potassium strontium hexanitrocuprate(II) in Fmmm, orthorhombic; r²SCAN shifted to the HSE06 gap; refractive index n along [100] at λ = 589 nm: 1.76; refractive index at 589 nm for light polarized along b: 1.76; real part of the refractive index for E ∥ c at 589 nm: 1.67
Mn4Ta2O9 in Cc; r²SCAN+U shifted to the HSE06 gap; refractive index n at 27° from [100] (λ = 589 nm): 2.14; refractive index at 589 nm at 30° to the c axis: 2.17; refractive index at 589 nm for light polarized along b: 2.18
francium molybdenum chloride FrMoCl6 in C2/c, monoclinic; r²SCAN+U+rVV10 shifted to the HSE06 gap; refractive index at 589 nm approximately along c*: 2.58; refractive index n at 8° from [100] (λ = 589 nm): 2.83; refractive index at 589 nm for light polarized along b: 2.91
Rb2Dy4Cu4S9 in C2/m; r²SCAN shifted to the HSE06 gap; refractive index n at 17° from [100] (λ = 589 nm): 2.59; refractive index at 589 nm for light polarized along b: 2.64; refractive index at 589 nm at 36° to the c axis: 2.75
rubidium cobalt fluoride RbCoF4 in P-1, triclinic; r²SCAN+U shifted to the HSE06 gap; refractive index n at 42° from [100] (λ = 589 nm): 1.49; real part of the refractive index at 589 nm with the electric field 47° off the b axis: 1.53; refractive index at 589 nm at 49° to the c axis: 1.59
C8H6ClI in P1, triclinic; r²SCAN+rVV10 shifted to the HSE06 gap; refractive index n at 51° from [100] (λ = 589 nm): 1.80; real part of the refractive index at 589 nm with the electric field 39° off the b axis: 2.06; refractive index at 589 nm at 17° to the c axis: 2.19
rubidium potassium oxide RbK5O3 in C2/m, monoclinic; r²SCAN+rVV10 shifted to the HSE06 gap; refractive index n at 47° from [100] (λ = 589 nm): 1.83; refractive index at 589 nm for light polarized along b: 2.05; refractive index at 589 nm at 27° to the c axis: 2.06
LuIO3F2 in C2, monoclinic; r²SCAN shifted to the HSE06 gap; refractive index at 589 nm for light polarized along b: 1.86; refractive index at 589 nm at 47° to the c axis: 1.94; refractive index n at 36° from [100] (λ = 589 nm): 1.99